{"formula": "Cu2CdSnS4", "sg": "Pmn21", "case": "Cu on Sn's site", "xc": "hybrid DFT (HSE06)", "transition level above valence band (-1/-2) [eV]": 0.84, "transition level below conduction band (-1/-2) [eV]": 0.29}
{"formula": "Hg3AsSe4I", "sg": "P63mc", "xc": "r2SCAN+rVV10", "field gradient Vzz (Hg) [×10²¹ V/m²]": 34.2, "field gradient's asymmetry (Hg)": 0.44, "quadrupole coupling size (Hg) [MHz]": 320, "highest NQR line (Hg) [MHz]": 165}
{"formula": "monoclinic HfO2", "sg": "P2_1/c", "case": "Si-on-Hf substitution", "xc": "r2SCAN with HSE06 band edges", "remark": "further charges may be stable", "transition level above valence band (+4/+2) [eV]": 0.46, "transition level below conduction band (+4/+2) [eV]": 5.22}
{"formula": "tetragonal Cu2FeInTe4", "sg": "I-4", "xc": "r2SCAN+SOC", "orbital moments (spins along [−0.40 1 0.35], Fe) [μB]": 0.137, "orbital moments (spins along [−0.40 1 0.35], Te) [μB]": 0.004, "orbital moments (spins along [1 0.10 0.21], Fe) [μB]": 0.134, "orbital moments (spins along [1 0.10 0.21], Te) [μB]": 0.005}
{"formula": "cubic Y2CoIr", "sg": "Fm-3m", "xc": "r2SCAN+SOC", "orbital moments (spins along a, Ir) [μB]": 0.015}
{"formula": "orthorhombic CrFeRh2", "sg": "Pmmm", "xc": "DFT (r2SCAN)", "energy above hull [meV/atom]": 35}
{"formula": "BiCu2O3", "sg": "P21/c", "xc": "hybrid DFT (HSE06)", "calculated band gap [eV]": 0.13}
{"formula": "AlAs(110) (F-43m)/GeO2(10-10) (P3_121) interface", "xc": "r2SCAN+rVV10", "work of separation [J/m²]": 1.64}
{"formula": "SrZrO3", "sg": "Pnma", "case": "interstitial Sr, in the growth that favours it most", "xc": "r2SCAN with HSE06 band edges", "remark": "further charges may be stable", "formation energy with Fermi level in mid gap [eV]": 1.44}
{"formula": "SrFePdP", "sg": "P4/nmm", "xc": "r2SCAN+SOC", "orbital moments (spins along [1 −1 0], Fe) [μB]": 0.053, "orbital moments (spins along c, Fe) [μB]": 0.049}
{"formula": "triclinic Y6NiBr10", "sg": "P-1", "xc": "HSE06+SOC", "undoped Seebeck coefficient (best conducting, 900 K) [μV/K]": -257, "undoped Seebeck coefficient (second, 900 K) [μV/K]": -387}
{"formula": "monoclinic Ni2Ir", "sg": "C2/m", "xc": "r2SCAN+SOC", "orbital moments (spins along [1 0 0.64], Ir) [μB]": 0.105, "orbital moments (spins along [−0.11 0 1], Ir) [μB]": 0.112}
{"formula": "monoclinic K2HgNp3O12", "sg": "C2/m", "xc": "DFT (r2SCAN)", "field gradient Vzz (Hg) [×10²¹ V/m²]": -60.6, "field gradient's asymmetry (Hg)": 0.08}
{"formula": "Mn2InC", "sg": "P63/mmc", "xc": "r2SCAN+SOC", "orbital moments (spins along c, Mn) [μB]": 0.026, "orbital moments (spins along a, Mn) [μB]": 0.025}
{"formula": "rhombohedral perovskite LaAlO3", "case": "Al-on-La antisite defect", "xc": "r2SCAN with HSE06 band edges", "transition level above valence band (0/-1) [eV]": 4.90, "transition level below conduction band (0/-1) [eV]": 0.41, "transition level above valence band (-1/-2) [eV]": 5.09, "transition level below conduction band (-1/-2) [eV]": 0.22}
{"formula": "filled skutterudite ThOs4As12", "case": "Os-189 Moessbauer spectrometry", "xc": "DFT (r2SCAN)", "quadrupole coupling (Os) [mm/s]": 7.85, "field gradient Vzz (Os) [×10²¹ V/m²]": 11.0, "field gradient's asymmetry (Os)": 0.00}